the gas-phase abstraction Sc(acac)3 + OH → Sc(CH3C(O)CHC(CH2)O)(acac)2 + H2O (acac: acetylacetonate) was studied in ωB97X-D3(BJ), where its C–H interatomic distance for the bond that reacts in the first reactant equals 1.10 Å, its Mayer bond order of the reacting C-H bond in the first reactant equals 0.95, its Sc partial charge in the first reactant (Hirshfeld scheme) equals 0.54 e and its q(C) at the reaction center of reactant 1 (Hirshfeld) equals -0.11 e.

the reactant complex for gas-phase abstraction from In(CH3)3 by atomic oxygen to give In(CH2)(CH3)2 and OH (triplet state) was studied in ωB97X-D3(BJ), where its r(C–H) of the scissile bond equals 1.09 Å, its Mayer bond order of the C–H bond broken in the reaction equals 0.96, its r(O–H) for the bond made in the reaction equals 2.85 Å and its Mayer bond index of the O-H bond that the reaction creates equals 0.00.